ωB97M-V/SMD//B3LYP-D4 run on aqueous cleavage of the Si-O bond of Si(OPO(OH)2)(OSiH3)2-OSiH3 (a cluster model of SiO2) by HF2⁻, 1 M etchant, 3 more waters treated explicitly, associative channel (remark: this method missed its lab check) finished: free energy of the product complex with respect to the isolated reactants at 25 °C = -16.0 kJ/mol